Calculated properties

Q: What does SevenNet-l3i5 (machine-learned potential) give for trigonal MnPtSe₂ in No. 164?
A: The volume is 20 Å³ per atom.